DFT results

With r2SCAN, we obtain for Sc₂Ir₂B (P4/mbm, #127) a computed bandgap energy of 0.00 eV.
Calculations on Ba₅Zr₂P₃ (P2/m, #10) with r2SCAN (remark: the magnetic order is undecided) yield a maximum local moment m_max of 0.12 μB, a net magnetization of 0.03 T and an abs(P(E_F)) of 1 %.
With r²SCAN+rVV10, we obtain for SnReCl₆ (P3̄, #147) a G-modulus of 5 GPa and a Young's modulus of 13 GPa.
With AFQMC on cohesion (with the RPA's size correction), we obtain for Ca3PN (Pm-3m) an E_coh (AFQMC) of 3.87 eV per atom and a relative correlation contribution to the cohesive energy of 43 %.
With r2SCAN, we obtain for a (101)-oriented surface of ThIrCu (Pnma, #62) a WF of 3.87 eV.
Calculations on Ru3Pt3Ga (R-3m) with r2SCAN yield an atomic volume of 14.3 Å³ per atom.
Calculations on Fe2MoO6 (C2/c) with r²SCAN+U yield a total magnetic moment per atom of 0.00 μ_B/atom.
With r2SCAN, we obtain for V6ZnSn (P4/mmm) a heat of formation of -0.10 eV per atom.
With r²SCAN+rVV10, we obtain for Au₂SnO₄ (Pc, #7) a heat of formation of -0.83 eV per atom.
Calculations on Li₂Mn₂GeO₅ (P2₁, #4) with HSE06 yield a computed E_g (direct) of 3.11 eV.
With r2SCAN, we obtain for Nb2V5Cu3 (P4/nmm) a heat of formation of 0.04 eV per atom.
With r2SCAN, we obtain for Mo4B (Cmcm) a heat of formation of -0.09 eV per atom.
Calculations on Pr5GdO8 (P3m1) with HSE06 (remark: 4f levels left out) yield a computed E_g (direct) of 1.29 eV.
Calculations on FrWCl7 (P-1) with r2SCAN yield an atomic volume of 31.7 Å³ per atom.
With r2SCAN, we obtain for RbSmGaH₇ (P1̄, #2) (remark: 4f levels left out) a computed bandgap energy of 0.34 eV.
With DD-RSH-CAM, we obtain for BeAlBO₄ (Pnma, #62) a computed bandgap energy of 10.21 eV.
Calculations on Au₂IrWSe₆ (P2₁/m, #11) with r²SCAN+rVV10 yield a density ρ of 9.44 g/cm³, a ΔE vs. competing phases of 114 meV atom⁻¹, an E_coh per atom of 4.23 eV per atom and a N(E_F) of 0.17 per eV per atom.
With r²SCAN+rVV10, we obtain for Cr₂Se₂S (Pbcn, #60) a heat of formation of -0.88 eV per atom.
Calculations on Cu2Se3 (P-3m1) with r²SCAN+rVV10 yield a heat of formation of -0.12 eV per atom.
Calculations on Ti₂RuO₇ (P4₂/mnm, #136) with r²SCAN+rVV10 yield a heat of formation of -2.30 eV per atom.
Calculations on CoRhS3 (R-3) with HSE06, on r²SCAN's cells yield a HSE06 bandgap pressure coefficient dE_g/dP of -8.3 meV per GPa and a dE_g/d(ln V) (HSE06) of 1.22 eV.
With r2SCAN, we obtain for Ni₂Pd₃Au (Pmma, #51) (remark: the magnetic order is undecided) a maximum local moment m_max of 0.93 μB, a net magnetization of 0.00 T, an abs(P(E_F)) of 0.00 % and a ferromagnetic stabilization energy relative to the lowest competing magnetic order of -1 meV per magnetic atom.
With r²SCAN+U, we obtain for barium manganese fluoride (BaMnF₄) (Cmc2₁, #36) a computed bandgap energy of 4.17 eV.
Calculations on Cs₂TlMnCl₆ (Fm3̄m, #225) with r²SCAN+rVV10 yield a G-modulus of 12 GPa and a Young's modulus of 32 GPa.
Calculations on ZrCu5 (F-43m) with r2SCAN yield an atomic volume of 13.2 Å³ per atom.
With AFQMC on cohesion (against r²SCAN), we obtain for Li₄CaSeI₄ (P3m1, #156) a ΔE_coh (AFQMC − DFT) of 0.11 eV per atom.
With r2SCAN, we obtain for B₄N₄Se₃ (P2, #3) an atomic volume of 16.8 Å³ per atom.
Calculations on PmS2 (P21/c) with GW (G0W0 from r²SCAN) (remark: 4f levels left out) yield a computed bandgap energy of 1.41 eV.
With r²SCAN+rVV10, we obtain for indium monoselenide (InSe) (I4/mcm, #140) a density ρ of 5.84 g/cm³, a ΔE vs. competing phases of 91 meV atom⁻¹, an E_coh per atom of 3.24 eV per atom and a N(E_F) of 0.12 per eV per atom. In the lab, InSe (phase not stated) shows a density of 5.55 g/cm³.
Calculations on ordered W₀.₅Mo₁.₅N₃ (P3̄1m, #162) with r2SCAN yield a computed bandgap energy of 0.00 eV.
With r2SCAN, we obtain for CoPd₅Si₂ (P1̄, #2) an atomic volume of 14.2 Å³ per atom.
With HSE06, we obtain for Cs₆BeGe₈ (Fmm2, #42) a total magnetic moment per atom of 0.00 μ_B/atom.